Calculated properties

With G0W0@ωB97X-D3(BJ)//ωB97X-D3(BJ), we obtain for gaseous YCl2(NHMe) (name: dichloro(methylamido)yttrium) (remark: not checked against measurements) an E<sub>B</sub> of occupied level 7 (numbered from the HOMO, degenerate levels grouped) of 12.4 eV, an E<sub>B</sub> of occupied level 8 (numbered from the HOMO, degenerate levels grouped) of 14.3 eV, an E<sub>B</sub> of occupied level 9 (numbered from the HOMO, degenerate levels grouped) of 15.1 eV, an E<sub>B</sub> of occupied level 10 (numbered from the HOMO, degenerate levels grouped) of 16.1 eV, an E<sub>B</sub> of occupied level 11 (numbered from the HOMO, degenerate levels grouped) of 21.6 eV and an E<sub>B</sub> of occupied level 12 (numbered from the HOMO, degenerate levels grouped) of 23.6 eV.
With G0W0@ωB97X-D3(BJ)//ωB97X-D3(BJ), we obtain for gaseous SeMePh (name: methyl(phenyl)selenium) an E<sub>B</sub> of occupied level 7 (numbered from the HOMO, degenerate levels grouped) of 12.7 eV, an E<sub>B</sub> of occupied level 8 (numbered from the HOMO, degenerate levels grouped) of 13.6 eV, an E<sub>B</sub> of occupied level 9 (numbered from the HOMO, degenerate levels grouped) of 14.5 eV, an E<sub>B</sub> of occupied level 10 (numbered from the HOMO, degenerate levels grouped) of 14.9 eV, an E<sub>B</sub> of occupied level 11 (numbered from the HOMO, degenerate levels grouped) of 15.0 eV and an E<sub>B</sub> of occupied level 12 (numbered from the HOMO, degenerate levels grouped) of 15.3 eV.
With G0W0@ωB97X-D3(BJ)//ωB97X-D3(BJ), we obtain for gaseous Ni(OH)(dmamp) (name: (1-dimethylamino-2-methyl-2-propoxo)(hydroxo)nickel) (remark: not checked against measurements) an E<sub>B</sub> of occupied level 7 (numbered from the HOMO, degenerate levels grouped) of 10.0 eV, an E<sub>B</sub> of occupied level 8 (numbered from the HOMO, degenerate levels grouped) of 10.2 eV, an E<sub>B</sub> of occupied level 9 (numbered from the HOMO, degenerate levels grouped) of 10.3 eV, an E<sub>B</sub> of occupied level 10 (numbered from the HOMO, degenerate levels grouped) of 10.5 eV, an E<sub>B</sub> of occupied level 11 (numbered from the HOMO, degenerate levels grouped) of 11.2 eV and an E<sub>B</sub> of occupied level 12 (numbered from the HOMO, degenerate levels grouped) of 11.7 eV.
Calculations on gaseous Hf(CH2SiMe3)Cl3 (name: trichloro(trimethylsilylmethyl)hafnium) with G0W0@ωB97X-D3(BJ)//ωB97X-D3(BJ) (remark: not checked against measurements) yield an E<sub>B</sub> of occupied level 7 (numbered from the HOMO, degenerate levels grouped) of 13.1 eV, an E<sub>B</sub> of occupied level 8 (numbered from the HOMO, degenerate levels grouped) of 13.7 eV, an E<sub>B</sub> of occupied level 9 (numbered from the HOMO, degenerate levels grouped) of 13.8 eV, an E<sub>B</sub> of occupied level 10 (numbered from the HOMO, degenerate levels grouped) of 14.0 eV, an E<sub>B</sub> of occupied level 11 (numbered from the HOMO, degenerate levels grouped) of 14.4 eV and an E<sub>B</sub> of occupied level 12 (numbered from the HOMO, degenerate levels grouped) of 14.8 eV.